According to r²SCAN, Ge<sub>2</sub>V (I4/mmm) has an elastic constant C13 of 74.82 GPa, an elastic constant C33 of 295.5 GPa, an elastic constant C44 of 150.9 GPa, a Poisson's ratio (Hill average) of 0.186, a longitudinal speed of sound in a polycrystal of 6.294 km/s and a transverse speed of sound in a polycrystal of 3.907 km/s.
According to TPSS, In<sub>4</sub>Ni<sub>3</sub>Sn (P4mm) has a calculated band gap of 0.00 eV.